DFT results

Task: estimate the HSE06-D3(BJ)//r2SCAN+rVV10 result for (dimethylamino)trimethylsilane adsorbed on a-SiO2 with a surface OH coverage of 4.1 per nm² (1.45 nm² cell) (remark: not checked against measurements; one patch of a glass that a learned potential made; the slab has a lower form).
Answer: energy of molecular adsorption, with negative values meaning bound -1.18 eV

Q: What does ωB97M-V//r2SCAN+rVV10 give for tetraisopropoxohafnium adsorbed on non-crystalline Si3N4 with 4.3 surface NH2 and 4.3 surface NH per square nanometer (2.33 nm² cell) (remark: not checked against measurements; one patch of a glass that a learned potential made; the slab has a lower form)?
A: The energy of molecular adsorption, with negative values meaning bound is -2.31 eV.

Q: What does optB88-vdW//r2SCAN+rVV10 give for pivalic acid adsorbed on a-HfO2 with a surface OH coverage of 6.7 per nm² (1.19 nm² cell) (remark: not checked against measurements; one patch of a glass that a learned potential made)?
A: The energy of molecular adsorption, with negative values meaning bound is -1.57 eV.

Q: What does optB88-vdW//r2SCAN+rVV10 give for Mo(CO)6 adsorbed on a full inhibitor layer of trichloro(propyl)silane (bound by Si(nPr)Cl3 + H* → SiC3H7Cl2* + HCl; 2.7 per nm²), less one molecule per cell, on a-Al2O3 with a surface OH coverage of 7.2 per nm² (1.11 nm² cell) (remark: not checked against measurements; one patch of a glass that a learned potential made; the slab has a lower form)?
A: The energy of molecular adsorption, with negative values meaning bound is -1.04 eV.

Task: estimate the optB88-vdW//r2SCAN+rVV10 result for tricarbonyl(trimethylenemethane)ruthenium adsorbed on a full inhibitor layer of butanethiol (bound by BuSH → C4H9* + S* + ½ H2; 2.7 per nm²) on W(110) (clean surface) (1.48 nm² cell) (remark: not checked against measurements).
Answer: energy of molecular adsorption, with negative values meaning bound -0.73 eV

Task: estimate the optB88-vdW//r2SCAN+rVV10 result for NH3 adsorbed on Ru(0001) (clean surface) (1.01 nm² cell) (remark: not checked against measurements).
Answer: energy of molecular adsorption, with negative values meaning bound -1.15 eV

Q: What does optB88-vdW//r2SCAN+rVV10 give for tricarbonyl(trimethylenemethane)ruthenium adsorbed on a full inhibitor layer of butanethiol (bound by BuSH → C4H9S* + ½ H2; 5.6 per nm²), less one molecule per cell, on bare (100) face of TiN (1.78 nm² cell) (remark: not checked against measurements; the reference layer relaxed to a lower form)?
A: The energy of molecular adsorption, with negative values meaning bound is -0.60 eV.

Q: What does rev-vdW-DF2//r2SCAN+rVV10 give for bis(ethylcyclopentadienyl)ruthenium adsorbed on a full inhibitor layer of butylphosphonic acid (bound by BuPO3H2 → PC4H10O3* + ½ H2; 5.4 per nm²), less one molecule per cell, on Cu(111) (clean surface) (1.48 nm² cell) (remark: not checked against measurements; the reference layer relaxed to a lower form)?
A: The energy of molecular adsorption, with negative values meaning bound is -0.44 eV.

Task: estimate the r2SCAN+rVV10 result for bis(ethylcyclopentadienyl)ruthenium adsorbed on a full inhibitor layer of bis(dimethylamino)dimethylsilane (bound by SiMe2(NMe2)2 + 2 H* → SiC4H13N* + C2H7N; 2.0 per nm²) on amorphous WO3 with 4.1 OH/nm² (model of the native oxide on W) (1.46 nm² cell) (remark: not checked against measurements; one patch of a glass that a learned potential made).
Answer: energy of molecular adsorption, with negative values meaning bound -0.82 eV

Q: What does optB88-vdW//r2SCAN+rVV10 give for MoO2Br2 adsorbed on a full inhibitor layer of acetic acid (bound by AcOH → C2H3O* + O* + ½ H2; 3.9 per nm²), less one molecule per cell, on Mo(110) (clean surface) (1.54 nm² cell) (remark: not checked against measurements)?
A: The energy of molecular adsorption, with negative values meaning bound is -2.80 eV.